Calculated properties

NaSbF6 in Fm-3m, 121Sb Mössbauer spectrum
functional: r2SCAN meta-GGA
Sb Mössbauer isomer shift with respect to InSb: 10.35 mm/s
quadrupolar coupling constant at the Sb nucleus: 0.00 mm/s

Ni6Sb2P in P-62m, 121Sb Mössbauer spectrum
functional: r2SCAN meta-GGA
Sb Mössbauer isomer shift with respect to InSb: 1.52 mm/s
quadrupolar coupling constant at the Sb nucleus: -4.75 mm/s
EFG V_zz (Sb): 10.8 ×10²¹ V/m²
electric field gradient asymmetry η at the antimony nucleus: 0.00